Within r2SCAN meta-GGA, V3W5 [P4/mmm, #123] is found to have a ΔHf of -0.10 eV per atom. Within TPSS, CaMg2AsP [Cmmm] is found to have a ΔHf of -0.82 eV per atom.